rev-vdW-DF2 run on H* on Si-terminated Mo3Si(110) pre-covered with 8.9 Si nm⁻², A = 1.35 nm² finished: smallest bond length between H of the adsorbate and Si of the surface = 1.50 Å